First-principles data

LC-ωPBE-D3(BJ)/SMD//B3LYP-D4 with no outer waters and a literature proton hydration energy gives the protolytic equilibrium [Au(C5H7O2)(H2O)] ⇌ [Au(C5H7O2)(OH)]⁻ + H⁺ in aqueous medium (ligand, in any protonation state: acetylacetonate) (remark: the same calculation in ωB97M-V/SMD missed its lab check; the method's mean absolute error on like measurements is 4.1 log units) an acid ionization constant (pK_a) at 25 °C of 9.2.

r2SCAN predicts that an ordered alloy formed by replacing 1 out of every 16 W atoms with Y in wolfram (Im-3m) (neutral W15Y supercell, space group Pm-3m) (remark: good to about 1 Å³) has a volume change per Y atom relative to the pure host of 6.6 Å3.

r2SCAN ΔSCF on r2SCAN+rVV10 geometries predicts that an N atom (in H3N2; bonded to H and N, and to Ti of the surface; accepting an H bond from O) of the adsorbed product of the step N2H4 → NHNH2* + H* (N2H4 dissociates at a bond to H) on TiO2(110) (rutile, clean surface) (surface coverage 0.87 nm⁻²) (remark: the product may have lower forms) has a N 1s core ionization energy (relative to the vacuum level of the surface with no adsorbate, calibrated using one experimental peak) of 404.30 eV.

PBE0-D3(BJ)//ωB97X-D3(BJ) predicts that dissociative electron capture by isolated Sb(tBu)Cl2 molecules forming SbCl2⁻ plus the tert-butyl radical (remark: not checked against measurements; a ground state's spin is unsure) has a thermochemical onset at 0 K of 0.34 eV.

rev-vdW-DF2 gives a single V adatom on clean InP(110) (remark: the same calculation in r2SCAN+rVV10 missed its lab check on metal adatoms; the adatom is metastable, as it's lower once it enters or rearranges the surface; it lies within the top layers, so is no ordinary adatom; functionals disagree on its spin) an adsorption energy relative to the free atom (negative = bound) of -3.488 eV.

PBEsol at r2SCAN's lattice predicts that C on O's site next to N on O's site in alpha-Al2O3 (R-3c) (charge +1, C1 symmetry) (remark: the ground state's spin is unsure) has a nitrogen–carbon bond distance in the defect center of 1.379 angstrom.

r2SCAN+rVV10//rev-vdW-DF2 gives the reaction 2 MoCl4(g) + 8/3 NH3(g) → Mo2N(s) + 5/6 N2(g) + 8 HCl(g) (remark: this method missed its lab check, putting depositions too far uphill) an electronic contribution to the reaction energy of 3.20 eV, a reaction free energy at 200 °C with each gas at 1 bar of 0.15 eV, a reaction free energy at 300 °C with each gas at 1 bar of -0.32 eV and a reaction free energy at 400 °C with each gas at 1 bar of -0.80 eV.

HSE06 on r2SCAN geometries gives an O atom (bonded to 3 Ga and 1 Zn; 2.49 Å from the defect) at an O vacancy with one H 3.7 Å away (charge -1; as H on metal; the missing O was bonded to 1 Ga and 3 Zn; the metals nearest to the vacant site are Ga at 1.3 Å, Ga at 1.7 Å, Zn at 2.3 Å, Zn at 3.3 Å and Zn at 3.4 Å) in a-In–Ga–Zn–O with cation ratio In:Ga:Zn = 1:3:6 (remark: such values missed their lab check; a learned potential made the glass; metals trap two of the electrons, and in HSE06 such forms are almost never as stable as charge +1) a ¹⁷O QCC (C_Q) of 3.02 MHz.

DD-PBE0 on r2SCAN geometries gives an additional nickel atom in the amorphous As2Se3 matrix (charge q = 0, average of all cells) (remark: not checked against measurements; a learned potential made the glass; the guest binds to a flaw of the glass in some cells) a ΔE‡ for 10 Å migration from the lowest-energy site of 1.26 eV.

r2SCAN on PBEsol geometries gives chlorine atoms randomly occupying molybdenum lattice sites in molybdenum (Im-3m) (defect-to-lattice-site ratio 3.0:100) an approximate relative contribution of molybdenum to the PDOS at EF of 99 % and an approximate relative contribution of chlorine to the PDOS at EF of 1 %.

HISS gives C on O's site in HfZrO4 (Pc) (on the O site with 1 Hf + 2 Zr neighbours at a mean 2.11 Å, net spin 1 μB at charge +1 and 0 μB at charge 0, in a metastable form at charge +1) (remark: one charge is never the lowest (negative U); the host also self-traps holes; such barriers missed their lab check, and real ones can be far lower) a classical hole trapping barrier from configuration-coordinate potential energy curves, defect charge 0 before capture of 1.38 eV and a Marcus barrier for hole capture in charge state 0 of 1.38 eV.

RPBE//rev-vdW-DF2 gives NH2 on CO-precovered Rh(111) (9.9 CO/nm²) (in-plane cell area 1.01 nm²) (remark: the same calculation in rev-vdW-DF2 missed its lab check on clean surfaces) an energy of formation from NH3(g) and H2(g) of 0.69 eV and an E_ads − E_ads(clean surface), positive if weaker of 0.61 eV.

PBEsol ΔSCF on r2SCAN+rVV10 geometries gives a C atom (bonded to 2 H, N and C; C-N 1.52 Å, C-C 1.52 Å; one of 3 alike) of intact adsorbed SiH2(NEt2)2 on clean β-Si3N4(0001) surface (surface coverage 0.67 nm⁻²) (remark: its lab check passed, but had no case like this; the surface is metastable, as it has a lower form; partly dissociated, with a bond stretched by over 18%; at best metastable, as a reacted form is lower) a C 1s core ionization energy (relative to the vacuum level of the surface with no adsorbate, calibrated using one experimental peak) of 291.48 eV.

ωB97M-V/SMD//B3LYP-D4 gives the first intermediate in the aqueous cleavage of the Si-N bond of Si(OH)3-NHSiH3 (a cluster model of silicon nitride) by OH⁻ (6 further explicit waters, etchant at 1 mol/L, associative path; at this point: adduct) a WBI(Si–N_leaving) of 0.73, an intrinsic atomic orbital (IAO) charge on the Si center of 1.81 e and an IAO atomic charge on the departing N atom of -1.18 e.

rev-vdW-DF2 gives the reaction Al(N(CH3)2)2* → Al(N(CH3)2)* + N(CH3)2* on Al/Rh-terminated RhAl(110) precovered with 11.9 Al per nm² (in-plane cell area 1.01 nm²) an Al-N bond length in the transition state (breaking bond) of 2.99 angstrom, a transition-state imaginary-mode wavenumber with immobile slab atoms, sign dropped of 136 cm-1, a net Bader charge on the adsorbate in the activated complex of -1.09 e and a change in forward activation energy on including zero-point energy of -0.05 eV.

PBE0-D3(BJ) on r2SCAN+rVV10 geometries predicts that the reaction Hf-O + H2 → Hf-H + H-O of one molecule with one Hf-O bond in amorphous phase of HfAl2O5 (reaction at one typical 2.11 Å bond, where the attacked Hf has 8 O ligands and the departing O binds 2 Al and 1 Hf at 106° and 113° to that bond) (remark: barely checked against measurements; a learned potential made the glass; other bonds change too; probably about 0.2 eV too low, to judge by coupled cluster on molecules; the search is unsure in glasses with a metal; the attacked bond doesn't fully break) has a barrier height ΔE‡ relative to the infinitely separated molecule and glass of 2.16 eV and a reaction barrier measured from the molecule's most stable state beside the bond of 0.93 eV.

r2SCAN molecular dynamics gives the recoil ejection of O from the surface of aluminum (110) (clean starting surface, added oxygen coverage 2.2 nm⁻²) (9.691 eV primary knock-on atom O in the topmost position, 3 O–Al bonds to the slab, directed along the normal toward vacuum, 0.90 nm² cell, 0 K, one simulation) an increase in potential energy at t = 56.26 fs of 7.64 eV and an increase in potential energy at t = 69.23 fs of 7.83 eV.

harmonic transition-state theory on rev-vdW-DF2 gives the reaction Ru(CH2CHCH2)2(cod)* → Ru(CH2CHCH2)(CH2CCH2)(cod)* + H* on Ru(0001) precovered with 7.5 CO per nm² (1.59 nm² cell, cod: 1,5-cyclooctadiene) (remark: this method missed its lab check on clean surfaces' barriers; may be too fast, as any rise to the separated fragments isn't counted) a log10 of the forward rate constant in s⁻¹ at 200 °C of 9.1, a log10 of the forward rate constant in s⁻¹ at 300 °C of 9.8 and a log10 of the forward rate constant in s⁻¹ at 400 °C of 10.3.

HSE06 gives Sc3OsC4 (Immm) (remark: not checked against measurements; the lattice has imaginary phonons at 295 K in one or more functionals) a ρ₀λ product along a (constant mean free path approximation) of 28.9 ×10⁻¹⁶ Ω m², a ρλ along the b axis at constant λ of 8.97 ×10⁻¹⁶ Ω m², a resistivity–mean free path product for transport along c, constant-λ approximation of 108 ×10⁻¹⁶ Ω m² and an orientation-averaged ρ₀λ figure of merit in the constant-mean-free-path approximation of 19.3 ×10⁻¹⁶ Ω m².

rev-vdW-DF2 gives the sublimation Ag2(C10H19N2)2(s) → Ag2(C10H19N2)2(g) (C10H19N2 has SMILES CC(C)(C)N=C1CCC(C)(C)[N-]1) (2 formula units per primitive cell of the P21/c molecular crystal) (remark: this method missed its lab check on differences between like compounds) a vibrational zero-point energy of the vapour relative to the solid of -0.7 kJ/mol.

RPBE//r2SCAN+rVV10 predicts that the reaction OH* + aniline → NHPh* + H2O (surface group's replacement) on hexagonal La2O3(0001) hydroxylated to 10.0 OH/nm² (A = 1.20 nm² per surface cell) (remark: not checked against measurements; the product isn't quite the equation's) has a reaction energy with both reactants and products at infinite separation of 0.88 eV, an energy change from separated reactants to products still adsorbed on the surface of 0.95 eV and a desorption energy E_des (gaseous product) of -0.06 eV.

LC-ωPBE-D3(BJ)/SMD//B3LYP-D4 gives H2O2 + Si(OH)3(OSc(OH)2(H2O)) → Sc(OH)2(OOH)(H2O) + Si(OH)4 (in water) (pure water as a continuum only, non-dissociated solutes at 1 mol/L) (remark: checked against only a few measurements) a Gibbs free energy of reaction at 25 °C of 10.4 kJ/mol.

r2SCAN predicts that F on O's site next to interstitial H in cubic Sc2O3 (Ia-3) (charge 0, C1 symmetry, local vibrational mode: the 2nd highest of 3) has a Δω_harm (H→D at the defect) of -348.8 cm-1 and a ν(H)/ν(D) (harmonic, H → D at the defect) of 1.388.

ωB97M-V//ωB97X-D3(BJ) gives the oxidative addition reaction CoH(PF3)3 + SiH2Cl2 → CoH2(SiHCl2)(PF3)3 in the gas phase (remark: this method missed its lab check on transition metals' reaction enthalpies) a ΔH_rxn at 298 K of -132.7 kJ/mol, a free enthalpy of reaction ΔrG at 100 °C and 1 bar of -59.7 kJ/mol, a free enthalpy of reaction ΔrG at 200 °C and 1 bar of -39.6 kJ/mol, a free enthalpy of reaction ΔrG at 300 °C and 1 bar of -19.5 kJ/mol and a free enthalpy of reaction ΔrG at 400 °C and 1 bar of 0.5 kJ/mol.

r2SCAN ΔSCF predicts that an O atom (neighbours Ga at 1.82 Å (which has 5 O), Zn at 1.94 Å (4 O), In at 2.10 Å (6 O)) in a-In–Ga–Zn–O with cation ratio In:Ga:Zn = 5:1:6 (non-defective cell, melt-quench realization 6) (remark: not checked against measurements; a learned potential made the glass) has an O 1s XPS binding energy shift vs. the mean over O atoms in the defect-free film of 0.00 eV.

HSE06-D3(BJ)//r2SCAN+rVV10 predicts that the reaction O-SnMe3* + H2O → O-SnMe2(OH)* + CH4 (co-reactant's ligand exchange; following O-H* + SnMe4 → O-SnMe3* + CH4; the grafted Sn is bonded to one O of the surface) on α-cristobalite SiO2(101) surface with 4.9 single silanol groups/nm² (in-plane supercell area of 1.63 nm²) has a calculated thin-slab band gap including surface states before the reaction of 6.49 eV, a vacuum-referenced highest occupied level of the unreacted slab of -7.56 eV, a lowest unoccupied orbital energy of the unreacted slab on the vacuum scale of -1.07 eV, a calculated E_gap (thin slab, incl. surface states, TS) of 5.56 eV, a calculated thin-slab Eg including surface states after reaction and desorption of any gaseous byproduct of 6.77 eV and a slab HOMO energy vs. vacuum after reaction (any gas-phase product removed) of -7.93 eV.

r2SCAN with semicore states gives the 18 In atoms in a-In–Ga–Zn–O with cation ratio In:Ga:Zn = 1:2:1 (non-defective cell, melt-quench realization 7) (remark: such values missed their lab check, which had only other elements; a learned potential made the glass) a mean absolute C_Q(¹¹⁵In) (all sites) of 213 MHz, a ⟨abs(C_Q)⟩ of ¹¹⁵In over the 6 sites with 5 In–O bonds each of 224 MHz and a ⟨abs(C_Q)⟩ of ¹¹⁵In over the 11 sites with 6 In–O bonds each of 211 MHz.

rev-vdW-DF2//r2SCAN+rVV10 predicts that the reaction S(g) → S(surface) on ZrN (100) surface, bare before adsorption, with 2.4 × 10¹⁴ S atoms/cm² adsorbed (surface area of 0.84 nm² per cell) (remark: not checked against measurements) has a cumulative average reaction energy up to this coverage, starting from zero of -4.64 eV.

r2SCAN+rVV10//rev-vdW-DF2 gives the reaction Al(CH3CH(CH2)CH3)(Me-amd)* → Al(Me-amd)* + CH3CH(CH2)CH3* on Al/Cu-terminated η2-CuAl(001) (axes b < c < a) (Me-amd: N,N'-dimethylacetamidinate) (remark: this method puts whole depositions too far uphill) a ΔE_rxn (species adsorbed separately) of 0.82 eV.

r2SCAN+rVV10 predicts that the band of the symmetric Si-Cl stretch of Cl bonded to Si (mixed with the Si-Si stretch of Si bonded to three Cl and Si; the higher in wavenumber of 2 such; one mode per cell) at the reacting site after the step SiCl4(g) → SiCl3* + Cl* (at two bonded surface atoms (bare Si and bare Si)) on otherwise H-covered Si(110) (1.3 nm² cell) (remark: not checked against measurements; the product may have lower forms) has an infrared intensity per cell for polarization perpendicular to the surface of 46 km/mol.

r2SCAN+rVV10//rev-vdW-DF2 predicts that the reaction CHCCHCC* → CHCC* + CHC* on Al/Ir-terminated IrAl(110) precovered with 15.6 Al per nm² (1.02 nm² cell) (remark: the same calculation in rev-vdW-DF2 missed its lab check on clean surfaces' barriers; the barrier may be too high, as the path starts above the reactants' lowest state; the surface itself rearranges) has a ΔEa,app (covered − clean), with gas-phase reference states of -0.12 eV.

PBEsol on r2SCAN geometries predicts that an additional zinc atom in the amorphous Ru50Ti50 matrix (initially placed in the largest voids and relaxed, averaged over sites) (remark: not checked against measurements; a learned potential made the glass; some hops don't start from their lowest state) has a solution energy at the saddle point of the lowest-barrier hop, relative to bulk Zn of 1.17 eV.